According to rVV10, Mo4S2Te3Se3 (Pm) has a heat of formation of -0.5 eV per atom.
At the HSE06 level, LaCrO4 (P21/c) shows a heat of formation of -2.6 eV per atom.
According to PBEsol, Ca2RuIrO6 (C2/m) (remark: doubtful) has a heat of formation of -1.8 eV per atom.
According to PET-OMat-S (machine-learned potential), SnSiN2 (Ima2) has a heat of formation of -0.5 eV per atom.